Simulation summary

r2SCAN+rVV10 run on CaZnBr₄ (I4₁/a, #88) finished: maximum zone-center phonon frequency without the nonanalytic correction = 218 cm⁻¹, Raman shift of the strongest line from 120 to 400 cm⁻¹ = 183 cm⁻¹, differential Raman cross-section per unit volume of the most intense peak between 120 and 400 cm⁻¹ = 150.9 10⁻⁹ per cm and steradian, total Raman scattering efficiency in the 120–400 cm⁻¹ range (excluding LO modes) = 204.1 10⁻⁹ per cm and steradian, Raman area ratio A_peak/A_total (strongest peak within 120–400 cm⁻¹ over full spectrum) = 38 %